Within transition-state theory on r²SCAN+rVV10, one CO2 molecule in amorphous SiO2 (low density) (bottleneck of one cell, d(center–nearest atom) = 2.91 Å in the unperturbed host, guest–host d_min = 2.93 Å for O···O) (remark: not checked against measurements; the glass is a bond-switching model; one of the path's saddles is unconfirmed, so the barrier may be too low; the top is approximate, as no saddle converged; uncertain by an order of magnitude or more; a real film may be far more permeable) is found to have a cell-specific log10 permeability (mol/(m s Pa), dilute gas, T = 200 °C) of -11.4, a cell-specific log10 permeability (mol/(m s Pa), dilute gas, T = 400 °C) of -12.2 and a cell-specific log10 permeability (mol/(m s Pa), dilute gas, T = 900 °C) of -12.8.
Within transition-state theory on rev-vdW-DF2 on r²SCAN+rVV10 geometries, one Ar atom in InGaZnO4 in non-crystalline form (remark: not checked against measurements; a learned potential made the glass; uncertain by an order of magnitude or more; a real film may be far more permeable; in some cells the gas only turns or shifts at the saddle, or the barrier is only a lower bound for its path, or a lower path may be missing, or the top is approximate, as no saddle converged, or one of the path's saddles is unconfirmed, so the barrier may be too low) is found to have a log10 P (P in mol m⁻¹ s⁻¹ Pa⁻¹, dilute gas, 25 °C, median of 5 cells) of -86.7, a log10 P (P in mol m⁻¹ s⁻¹ Pa⁻¹, dilute gas, 200 °C, median of 5 cells) of -60.0 and a log10 P (P in mol m⁻¹ s⁻¹ Pa⁻¹, dilute gas, 400 °C, median of 5 cells) of -46.4.
Within transition-state theory on PBE0-D3(BJ) on r²SCAN+rVV10 geometries, one H2 molecule in In2O3 in non-crystalline form (remark: not checked against measurements; a learned potential made the glass; for the intact gas, which may also react with the glass; uncertain by an order of magnitude or more; a real film may be far more permeable; in some cells a lower path may be missing, or the barrier is only a lower bound for its path) is found to have a log10 P (P in mol m⁻¹ s⁻¹ Pa⁻¹, dilute gas, 25 °C, median of 5 cells) of -47.2, a log10 P (P in mol m⁻¹ s⁻¹ Pa⁻¹, dilute gas, 200 °C, median of 5 cells) of -34.7 and a log10 P (P in mol m⁻¹ s⁻¹ Pa⁻¹, dilute gas, 400 °C, median of 5 cells) of -28.4.
Within transition-state theory on r²SCAN+rVV10, one Kr atom in amorphous GeSe2 (at one cell's bottleneck, centred 2.23 Å from the nearest atom of the undisturbed glass, closest contact Kr to Se 3.14 Å) (remark: not checked against measurements; a learned potential made the glass; uncertain by an order of magnitude or more; a real film may be far more permeable) is found to have a cell-specific log10 permeability (mol/(m s Pa), dilute gas, T = 25 °C) of -33.7, a cell-specific log10 permeability (mol/(m s Pa), dilute gas, T = 200 °C) of -26.5 and a cell-specific log10 permeability (mol/(m s Pa), dilute gas, T = 400 °C) of -22.8.
One He atom in amorphous TiSi2O6 was studied in transition-state theory on PBE0-D3(BJ) on r²SCAN+rVV10 geometries (remark: not checked against measurements; a learned potential made the glass; uncertain by an order of magnitude or more; a real film may be far more permeable), where its log10 P (P in mol m⁻¹ s⁻¹ Pa⁻¹, dilute gas, 25 °C, median of 5 cells) equals -17.7, its log10 P (P in mol m⁻¹ s⁻¹ Pa⁻¹, dilute gas, 200 °C, median of 5 cells) equals -16.0, its log10 P (P in mol m⁻¹ s⁻¹ Pa⁻¹, dilute gas, 400 °C, median of 5 cells) equals -15.1 and its log10 P (P in mol m⁻¹ s⁻¹ Pa⁻¹, dilute gas, 900 °C, median of 5 cells) equals -14.2.
Within transition-state theory on r²SCAN on r²SCAN+rVV10 geometries, one H2O molecule in amorphous GeSe (remark: not checked against measurements; a learned potential made the glass; may hold only below about 10^4 Pa; uncertain by an order of magnitude or more; a real film may be far more permeable; in some cells a lower path may be missing, or what the saddle joins is unconfirmed, or the barrier is only a lower bound for its path) is found to have a log10 P (P in mol m⁻¹ s⁻¹ Pa⁻¹, dilute gas, 25 °C, median of 5 cells) of -30.0.
One HF molecule in amorphous GeO2 was studied in transition-state theory on rev-vdW-DF2 on r²SCAN+rVV10 geometries (remark: not checked against measurements; a learned potential made the glass; may hold only below about 10^1 Pa; uncertain by an order of magnitude or more; a real film may be far more permeable; in some cells a lower path may be missing, or the gas reacts beyond the saddle, or one of the path's saddles is unconfirmed, so the barrier may be too low), where its log10 P (P in mol m⁻¹ s⁻¹ Pa⁻¹, dilute gas, 25 °C, median of 5 cells) equals -15.4.
One Kr atom in SnO2 in non-crystalline form was studied in transition-state theory on r²SCAN+rVV10 (remark: not checked against measurements; a learned potential made the glass; uncertain by an order of magnitude or more; a real film may be far more permeable; in some cells a lower path may be missing, or what the saddle joins is unconfirmed, or one of the path's saddles is unconfirmed, so the barrier may be too low, or the top is approximate, as no saddle converged), where its log10 P (P in mol m⁻¹ s⁻¹ Pa⁻¹, dilute gas, 25 °C, median of 5 cells) equals -116.0, its log10 P (P in mol m⁻¹ s⁻¹ Pa⁻¹, dilute gas, 200 °C, median of 5 cells) equals -78.5 and its log10 P (P in mol m⁻¹ s⁻¹ Pa⁻¹, dilute gas, 400 °C, median of 5 cells) equals -59.6.